Formula & Space group & Case & Functional & Volume [Å^3/atom] \\
\hline
Si₅CGe₄ & R3m & +3% uniaxial strain along [1-100] & DFT (r2SCAN) & 19.5 \\